crystal	symmetry	method	remark	mixing energy relative to BeCu and ZnCu in the Pm-3m structure [meV/atom]
BeZn2Cu3	P-3m1, #164	WC	doubtful: it includes the strain energy of another functional's geometry	30.26